Computed values

Crystal & Symmetry & Theory & Result & observed \\
\hline
In$_{3}$AlO$_{6}$ & R3 & r2SCAN & net magnetic moment 0.00 μB/atom & - \\
1T-PtS2 & P-3m1 & r2SCAN+D4 & formation energy -0.45 eV/atom & formation enthalpy -110.1 kJ/mol (298 K) \\
SrNiF6 & R-3 & r2SCAN+U & density 4.55 g/cm³; energy above competing phases -96 meV/atom & - \\
α-GeTe & R3m & r2SCAN+rVV10 & density-of-states mass of the electrons 0.61 mₑ; electron mass in the lightest direction 0.09 mₑ; electron mass in the heaviest direction 0.32 mₑ; electrons' distance to the next band at their edge 0.29 eV; density-of-states mass of the holes 0.86 mₑ; hole mass in the lightest direction 0.15 mₑ & hole mass 0.3 m_e (2e+20 carriers per cm³, density-of-states) \\
CaMgTi$_{2}$O$_{6}$ & P4$_{2}$mc & r2SCAN & density 4.03 g/cm³; energy above competing phases 29 meV/atom; cohesive energy 6.34 eV/atom & - \\
SrBiO$_{2}$I & I4mm & r2SCAN & net magnetic moment 0.00 μB/atom & - \\
LuCdIn$_{2}$ & P4/mmm & r2SCAN & phonon-limited resistivity at 300 K along the best direction in r2SCAN 9.28 μΩ cm; ratio of the highest to the lowest resistivity by direction in r2SCAN 1.07; phonon-limited resistivity at 77 K by Ziman's formula in r2SCAN 2.00 μΩ cm; rise of the phonon-limited resistivity with temperature at 300 K in r2SCAN 0.345 % per K; Drude lifetime of the electrons at 300 K in r2SCAN 15.5 fs; plasma energy in r2SCAN 5.69 eV & - \\
K$_{5}$Ti$_{3}$O$_{6}$F$_{5}$ & P2$_{1}$ & r2SCAN & electronic permittivity 3.32 & - \\
ThGa$_{3}$ & Pm-3m & r2SCAN & net magnetic moment 0.00 μB/atom & - \\
Sc$_{2}$H$_{3}$Cl$_{2}$ & R-3m & r2SCAN+rVV10 & formation energy -1.32 eV/atom & - \\
CsCo$_{2}$As$_{2}$ & I4/mmm & r2SCAN & volume 21.5 Å³/atom & - \\
MgAl2B4 & Immm & r2SCAN with the coupling to phonons & Sommerfeld coefficient γ in r2SCAN 2.39 mJ/(mol K²) & - \\